Calculated properties

At the r²SCAN+rVV10 level, the band of the Si-O stretch of OH bonded to Si (mixed with the bend of OH bonded to Si; the lower in wavenumber of 2 such; one mode per cell) at the reacting site after the step O-H* + Ru(EtCp)(dmpd) → O-Ru(dmpd)* + EtCpH (dmpd = 2,4-dimethylpentadienyl) on hydroxylated α-cristobalite SiO2(101) (single silanols, 4.9 OH/nm²) (1.6 nm² cell) (remark: the product may have lower forms) shows a mean bond distance of the stretching bonds of 1.622 Å, a longitudinal interatomic force constant (Cartesian IFC) of the bond of 26.8 eV/Å² and a contribution of the assigned motion to the band of 34 %. At the r²SCAN+rVV10 level, the band of the O-H stretch of OH bonded to Si (one mode per cell) at the reacting site after the step H2O(g) → OH* + H* (at two bonded surface atoms (bare Si and bare Si)) on H-terminated Si(110) (apart from the reaction site) (1.3 nm² cell) (remark: the product may have lower forms) shows a mean bond distance of the stretching bonds of 0.964 Å and a longitudinal interatomic force constant (Cartesian IFC) of the bond of 48.3 eV/Å².